Computed values

wurtzite AlN with Hf on 6.25% of the cation sites and compensating vacancies on 2.08% of the cation sites, (0001) film at +2% biaxial strain, one quasi-random Al44Hf3N48 cell, single domain
functional: DFT (r2SCAN)
remark: not checked against measurements
elastic constant C11: 337 GPa
elastic constant C12: 111 GPa
elastic constant C13: 105 GPa
elastic constant C33: 269 GPa
elastic constant C44: 120 GPa

polar o-Hf0.5Zr0.5O2 co-doped on the cation sublattice with In (3.12%) and Ta (3.12%), unstressed, one Hf15Zr15InTaO64 special quasi-random structure, single-domain, long axis labelled 1, positive 3 along the polarization relative to the fluorite parent phase
functional: DFT (LDA)
remark: not checked against measurements
elastic constant C11: 408 GPa
elastic constant C22: 403 GPa
elastic constant C33: 384 GPa
elastic constant C23: 137 GPa
elastic constant C13: 129 GPa
elastic constant C12: 167 GPa

yttrium-doped HfO2 in the polar Pca2_1 phase, Y on 6.25% of cation sites with compensating V_O on 1.56% of O sites, biaxially strained (-1%) (111) film, one Hf30Y2O63 special quasi-random supercell, monodomain state, direction 1 the long axis and direction 3 the polar axis, with P measured from fluorite
functional: DFT (LDA)
remark: not checked against measurements
elastic constant C11: 427 GPa
elastic constant C22: 407 GPa
elastic constant C33: 397 GPa
elastic constant C23: 143 GPa
elastic constant C13: 146 GPa
elastic constant C12: 182 GPa

Zn-Hf co-doped wurtzite GaN with 25% Zn and 25% Hf on the cation sites, zero external stress, random alloy modelled by one Ga24Zn12Hf12N48 SQS, no domain walls
functional: DFT (r2SCAN)
remark: not checked against measurements
elastic constant C11: 268 GPa
elastic constant C12: 131 GPa
elastic constant C13: 118 GPa
elastic constant C33: 208 GPa
elastic constant C44: 72 GPa

wurtzite GaN with Zn on 4.17% of the cation sites and O on 4.17% of the anion sites, zero external stress, random alloy modelled by one Ga46Zn2N46O2 SQS, no domain walls
functional: DFT (PBEsol)
remark: not checked against measurements
elastic constant C11: 334 GPa
elastic constant C12: 127 GPa
elastic constant C13: 94 GPa
elastic constant C33: 371 GPa
elastic constant C44: 88 GPa

barium-doped Hf0.5Zr0.5O2 in the polar Pca2_1 phase, Ba on 6.25% of cation sites with compensating V_O on 3.12% of O sites, biaxially strained (+2%) (111) film, one Hf15Zr15Ba2O62 special quasi-random supercell, monodomain state, direction 1 the long axis and direction 3 the polar axis, with P measured from fluorite
functional: DFT (r2SCAN)
remark: not checked against measurements; the polar phase is strongly distorted
elastic constant C11: 194 GPa
elastic constant C22: 301 GPa
elastic constant C33: 325 GPa
elastic constant C23: 76 GPa
elastic constant C13: 38 GPa
elastic constant C12: 42 GPa

erbium-doped ZrO2 in the polar Pca2_1 phase, Er on 6.25% of cation sites with compensating V_O on 1.56% of O sites, biaxially strained (+2%) (111) film, one Zr30Er2O63 special quasi-random supercell, monodomain state, direction 1 the long axis and direction 3 the polar axis, with P measured from fluorite
functional: r²SCAN+rVV10
remark: not checked against measurements
elastic constant C11: 289 GPa
elastic constant C22: 360 GPa
elastic constant C33: 362 GPa
elastic constant C23: 112 GPa
elastic constant C13: 81 GPa
elastic constant C12: 105 GPa

wurtzite GaN with Zn on 16.7% of the cation sites and Hf on 16.7% of the cation sites, stress-free, one quasi-random Ga32Zn8Hf8N48 cell, single domain
functional: r²SCAN+rVV10
remark: not checked against measurements
elastic constant C11: 298 GPa
elastic constant C12: 138 GPa
elastic constant C13: 117 GPa
elastic constant C33: 274 GPa
elastic constant C44: 78 GPa

Mg-Zr co-doped wurtzite AlN with 8.33% Mg and 8.33% Zr on the cation sites, (0001)-oriented film at +1% biaxial strain, single Al40Mg4Zr4N48 special quasirandom structure, monodomain
functional: r²SCAN+rVV10
remark: not checked against measurements
elastic constant C11: 339 GPa
elastic constant C12: 130 GPa
elastic constant C13: 114 GPa
elastic constant C33: 276 GPa
elastic constant C44: 113 GPa

polar o-HfO2 co-doped on the cation sublattice with Lu (3.12%) and Nb (3.12%), unstressed, one Hf30LuNbO64 special quasi-random structure, single-domain, long axis labelled 1, positive 3 along the polarization relative to the fluorite parent phase
functional: DFT (LDA)
remark: not checked against measurements
elastic constant C11: 425 GPa
elastic constant C22: 414 GPa
elastic constant C33: 398 GPa
elastic constant C23: 139 GPa
elastic constant C13: 134 GPa
elastic constant C12: 171 GPa

polar orthorhombic (Pca21) HfO2 with Gd on 6.25% of the cation sites and F on 3.12% of the anion sites, unstressed, one Hf30Gd2O62F2 special quasi-random structure, single-domain, long axis labelled 1, positive 3 along the polarization relative to the fluorite parent phase
functional: DFT (r2SCAN)
remark: not checked against measurements
elastic constant C11: 361 GPa
elastic constant C22: 401 GPa
elastic constant C33: 397 GPa
elastic constant C23: 132 GPa
elastic constant C13: 108 GPa
elastic constant C12: 142 GPa

wurtzite AlN with Ti on 8.33% of the cation sites and C on 8.33% of the anion sites, zero external stress, random alloy modelled by one Al44Ti4C4N44 SQS, no domain walls
functional: DFT (LDA)
remark: not checked against measurements
elastic constant C11: 374 GPa
elastic constant C12: 149 GPa
elastic constant C13: 123 GPa
elastic constant C33: 314 GPa
elastic constant C44: 111 GPa

polar orthorhombic (Pca21) Hf0.5Zr0.5O2 with Sr on 3.12% of the cation sites and compensating vacancies on 1.56% of the O sites, (111) film at +2% biaxial strain, one quasi-random Zr16Hf15SrO63 cell, single domain, axis 1 the long one and 3 along the polarization as counted from fluorite
functional: DFT (LDA)
remark: not checked against measurements
elastic constant C11: 337 GPa
elastic constant C22: 372 GPa
elastic constant C33: 370 GPa
elastic constant C23: 121 GPa
elastic constant C13: 109 GPa
elastic constant C12: 135 GPa

layer-ordered wurtzite AlN with In on 8.33% of cation sites, all in every second (0001) cation layer, no external stress, supercell composition Al44In4N48, one polar domain
functional: DFT (LDA)
remark: not checked against measurements
elastic constant C11: 375 GPa
elastic constant C12: 140 GPa
elastic constant C13: 111 GPa
elastic constant C33: 365 GPa
elastic constant C44: 107 GPa

O-deficient orthorhombic Pca2_1 ZrO2 with uncompensated vacancies on 4.69% of the O sites, σ = 0, Zr32O61 simulation cell, monodomain, direction 1 = longest axis, direction 3 = +P defined from the fluorite structure
functional: DFT (r2SCAN)
remark: not checked against measurements
elastic constant C11: 350 GPa
elastic constant C22: 361 GPa
elastic constant C33: 325 GPa
elastic constant C23: 113 GPa
elastic constant C13: 102 GPa
elastic constant C12: 140 GPa

Ca-Si co-doped wurtzite Al0.67Sc0.33N with 2.08% Ca and 2.08% Si on the cation sites, zero external stress, random alloy modelled by one Al30Sc16SiCaN48 SQS, no domain walls
functional: DFT (LDA)
remark: not checked against measurements
elastic constant C11: 301 GPa
elastic constant C12: 154 GPa
elastic constant C13: 140 GPa
elastic constant C33: 188 GPa
elastic constant C44: 99 GPa

polar o-ZrO2 co-doped on the cation sublattice with La (12.5%) and Nb (12.5%), unstressed, one Zr24La4Nb4O64 special quasi-random structure, single-domain, long axis labelled 1, positive 3 along the polarization relative to the fluorite parent phase
functional: DFT (LDA)
remark: not checked against measurements
elastic constant C11: 278 GPa
elastic constant C22: 359 GPa
elastic constant C33: 347 GPa
elastic constant C23: 131 GPa
elastic constant C13: 93 GPa
elastic constant C12: 118 GPa

wurtzite ZnO with silicon substituted on 4.17% of cation sites and a compensating cation-vacancy concentration of 4.17% of cation sites, zero external stress, random alloy modelled by one Zn44Si2O48 SQS, no domain walls
functional: r²SCAN+rVV10
remark: not checked against measurements
elastic constant C11: 185 GPa
elastic constant C12: 111 GPa
elastic constant C13: 98 GPa
elastic constant C33: 197 GPa
elastic constant C44: 34 GPa

polar orthorhombic (Pca21) HfO2 with Si on 6.25% of the cation sites, biaxially strained (+2%) (111) film, one Hf30Si2O64 special quasi-random supercell, monodomain state, direction 1 the long axis and direction 3 the polar axis, with P measured from fluorite
functional: DFT (PBEsol)
remark: not checked against measurements; the polar phase is strongly distorted
elastic constant C11: 225 GPa
elastic constant C22: 337 GPa
elastic constant C33: 339 GPa
elastic constant C23: 111 GPa
elastic constant C13: 51 GPa
elastic constant C12: 90 GPa

magnesium-doped Hf0.5Zr0.5O2 in the polar Pca2_1 phase, Mg on 3.12% of cation sites with compensating V_O on 1.56% of O sites, biaxially strained (-3%) (001) film, one Zr16Hf15MgO63 special quasi-random supercell, monodomain state, direction 1 the long axis and direction 3 the polar axis, with P measured from fluorite
functional: r²SCAN+rVV10
remark: not checked against measurements
elastic constant C11: 462 GPa
elastic constant C22: 396 GPa
elastic constant C33: 435 GPa
elastic constant C23: 166 GPa
elastic constant C13: 148 GPa
elastic constant C12: 222 GPa

Sc-doped wurtzite AlN with Sc on 25% of cation sites, (0001)-oriented film at -3% biaxial strain, single Al36Sc12N48 special quasirandom structure, monodomain
functional: r²SCAN+rVV10
remark: not checked against measurements
elastic constant C11: 367 GPa
elastic constant C12: 177 GPa
elastic constant C13: 136 GPa
elastic constant C33: 330 GPa
elastic constant C44: 85 GPa

Ga-doped wurtzite Al0.75Sc0.25N with Ga on 50% of cation sites, zero external stress, random alloy modelled by one Ga24Sc12Al12N48 SQS, no domain walls
functional: hybrid DFT (HSE06)
remark: not checked against measurements
elastic constant C11: 315 GPa
elastic constant C12: 141 GPa
elastic constant C13: 121 GPa
elastic constant C33: 271 GPa
elastic constant C44: 91 GPa

wurtzite Al0.67Sc0.33N with Ti on 2.08% of the cation sites and C on 2.08% of the anion sites, stress-free, one quasi-random Al31Sc16TiCN47 cell, single domain
functional: r²SCAN+rVV10
remark: not checked against measurements
elastic constant C11: 312 GPa
elastic constant C12: 153 GPa
elastic constant C13: 135 GPa
elastic constant C33: 202 GPa
elastic constant C44: 105 GPa

polar orthorhombic (Pca21) ZrO2 with Ti on 12.5% of the cation sites, biaxially strained (+2%) (111) film, one Zr28Ti4O64 special quasi-random supercell, monodomain state, direction 1 the long axis and direction 3 the polar axis, with P measured from fluorite
functional: DFT (PBEsol)
remark: not checked against measurements
elastic constant C11: 199 GPa
elastic constant C22: 327 GPa
elastic constant C33: 332 GPa
elastic constant C23: 97 GPa
elastic constant C13: 41 GPa
elastic constant C12: 64 GPa

polar orthorhombic (Pca21) HfO2 with Y on 6.25% of the cation sites and Nb on 6.25% of the cation sites, (001) film at -2% biaxial strain, one quasi-random Hf28Y2Nb2O64 cell, single domain, axis 1 the long one and 3 along the polarization as counted from fluorite
functional: r²SCAN+rVV10
remark: not checked against measurements
elastic constant C11: 467 GPa
elastic constant C22: 418 GPa
elastic constant C33: 426 GPa
elastic constant C23: 154 GPa
elastic constant C13: 146 GPa
elastic constant C12: 203 GPa

polar o-Hf0.5Zr0.5O2 co-doped on the cation sublattice with Y (6.25%) and Ta (6.25%), biaxially strained (-2%) (001) film, one Hf14Zr14Y2Ta2O64 special quasi-random supercell, monodomain state, direction 1 the long axis and direction 3 the polar axis, with P measured from fluorite
functional: r²SCAN+rVV10
remark: not checked against measurements
elastic constant C11: 454 GPa
elastic constant C22: 407 GPa
elastic constant C33: 415 GPa
elastic constant C23: 151 GPa
elastic constant C13: 144 GPa
elastic constant C12: 201 GPa

orthorhombic Pca2_1 Hf0.5Zr0.5O2 with La and Sc on 3.12% and 3.12% of the cation sites and compensating V_O on 1.56% of the O sites, unstressed, one Hf15Zr15LaScO63 special quasi-random structure, single-domain, long axis labelled 1, positive 3 along the polarization relative to the fluorite parent phase
functional: DFT (PBEsol)
remark: not checked against measurements
elastic constant C11: 361 GPa
elastic constant C22: 362 GPa
elastic constant C33: 361 GPa
elastic constant C23: 120 GPa
elastic constant C13: 113 GPa
elastic constant C12: 142 GPa

orthorhombic Pca2_1 ZrO2 with Al and Si on 6.25% and 3.12% of the cation sites and compensating V_O on 1.56% of the O sites, unstressed, one Zr29Al2SiO63 special quasi-random structure, single-domain, long axis labelled 1, positive 3 along the polarization relative to the fluorite parent phase
functional: r²SCAN+rVV10
remark: not checked against measurements; the polar phase is strongly distorted
elastic constant C11: 300 GPa
elastic constant C22: 386 GPa
elastic constant C33: 398 GPa
elastic constant C23: 140 GPa
elastic constant C13: 100 GPa
elastic constant C12: 124 GPa

La-doped wurtzite Ga0.75Sc0.25N with La on 16.7% of cation sites, zero external stress, random alloy modelled by one Ga28Sc12La8N48 SQS, no domain walls
functional: r²SCAN+rVV10
remark: not checked against measurements
elastic constant C11: 204 GPa
elastic constant C12: 123 GPa
elastic constant C13: 111 GPa
elastic constant C33: 208 GPa
elastic constant C44: 54 GPa

wurtzite Al0.67Sc0.33N with P on 2.08% of the anion sites, stress-free, one quasi-random Al32Sc16PN47 cell, single domain
functional: r²SCAN+rVV10
remark: not checked against measurements
elastic constant C11: 307 GPa
elastic constant C12: 151 GPa
elastic constant C13: 128 GPa
elastic constant C33: 214 GPa
elastic constant C44: 100 GPa

wz-Al0.75Sc0.25N containing compensating V_cation (2.08% of cation sites) and V_N (2.08% of N sites), zero external stress, random alloy modelled by one Al35Sc12N47 SQS, no domain walls
functional: r²SCAN+rVV10
elastic constant C11: 309 GPa
elastic constant C12: 146 GPa
elastic constant C13: 117 GPa
elastic constant C33: 209 GPa
elastic constant C44: 101 GPa

Sc-doped wurtzite GaN with Sc on 33.3% of cation sites, (0001)-oriented film at +2% biaxial strain, single Ga32Sc16N48 special quasirandom structure, monodomain
functional: r²SCAN+rVV10
remark: not checked against measurements
elastic constant C11: 270 GPa
elastic constant C12: 129 GPa
elastic constant C13: 118 GPa
elastic constant C33: 189 GPa
elastic constant C44: 88 GPa